First-principles data

compound & symmetry & system & method & result & measured \\
\hline
hexagonal Ir$_3$CaB$_2$ (0001) surface & P6/mmm & - & r²SCAN & specific surface energy 2.25 J/m² & - \\
tetragonal Al$_8$Cr$_4$Nd & I4/mmm & - & r²SCAN & tensile strain at maximum stress 28 %; c-axis ideal tensile strength σ$_{ideal}$ 14.9 GPa & - \\
NaN3 & R-3m & - & the RPA on formation and cohesion (on r2SCAN's orbitals) & cohesive energy E$_{coh}$ from ACFDT-RPA 3.81 eV/atom; formation energy in the random phase approximation 0.02 eV/atom & formation enthalpy = 21.7 kJ/mol (298.15 K) \\
rhombohedral AlFe$_3$Li$_4$O$_8$ & R-3m & - & HSE06 & formation energy -2.12 eV/atom & - \\
spinel MnCr2S4 & Fd-3m & (111) surface & r²SCAN & specific surface energy 1.01 J/m² & - \\
monoclinic ordered Hf$_{0.5}$Zr$_{1.5}$Se$_3$ & C2/m & - & r2SCAN+rVV10 & average voltage vs. Li down to 0.05 V 0.82 V; lithium storage capacity with a lower cutoff voltage of 0.05 V 347 mAh/g; ΔV/V$_0$ after Li uptake to a lower cutoff of 0.05 V 80 % & - \\
tetragonal Pd$_4$Mn & I4/m & - & r2SCAN with spin-orbit coupling in second variation & orbital moment m$_L$ of the most magnetic atom calculated with r²SCAN 0.010 μB & - \\
Ba5Bi2O2 & P4/mmm & - & r2SCAN+rVV10 & density ρ 6.19 g/cm^3; formation energy ΔE$_{cp}$ relative to the most competing phases 42 meV per atom; atomization energy per atom 4.37 eV/atom & - \\
tetragonal PdVTi$_2$ & P4/mmm & - & r2SCAN+DMFT at 600 K with a fixed double counting & magnetic-ion share of the DMFT DOS at the gap edge where that share is smaller (0 if gapless or if a wide band sets the gap) 0.00 % & - \\
cubic Mn$_5$CuTe$_8$ & F-43m & - & r2SCAN+rVV10 & formation energy -0.41 eV/atom & - \\
layered hexagonal MoMgN$_2$ & - & - & an optimally tuned hybrid (PBE-based, with a spin-orbit correction) & computed optimally tuned hybrid-functional separation between the lowest direct gap and the fundamental gap 0.91 eV & - \\
A-type yttria & P-3m1 & - & AFQMC on cohesion (with the RPA's size correction) & auxiliary-field QMC cohesive energy E$_{coh}$ 7.22 eV/atom; relative correlation contribution to the cohesive energy 29 % & Y2O3 (cubic, Ia-3): cohesive energy = 7.2726 eV per atom (0 K) \\